PBEsol predicts that the band of the bend of OH bonded to Hf and two Zr (the lower in wavenumber of 2 such; one mode per cell) at the reacting site after the step O-H* + O-HfCl3* → (O)2HfCl2* + HCl (earlier: HfCl4 binds at O-H and loses Cl as HCl) on hydroxylated monoclinic ZrO2(-111), with 4.5 bridging OH per nm² (1.3 nm² cell) (remark: not checked against measurements; the product may have lower forms; rough, from few k-points) has an infrared intensity (per cell, summed over both in-plane directions) of 240 km/mol.
rev-vdW-DF2 gives the band of the bend of OH bonded to Si (mixed with the Si-O stretch of OH bonded to Si; the 2nd highest in wavenumber of 3 such; one mode per cell) at the reacting site before the step O-H* + (O)2Hf(NEtMe)2* → (O)3Hf(NEtMe)* + HNEtMe (earlier: Hf(NEtMe)4 binds at O-H and loses NEtMe as HNEtMe, then the grafted group loses NEtMe as HNEtMe to another O-H) on amorphous SiO2 with 4.1 OH per nm² (1.5 nm² cell) (remark: such values missed their lab check in r2SCAN+rVV10; one small patch, and a learned potential made the glass) a harmonic wavenumber of 1044 cm-1.